C$_2$HfTaV (R3m) by DFT (PBEsol) → ΔE$_f$ -0.62 eV/atom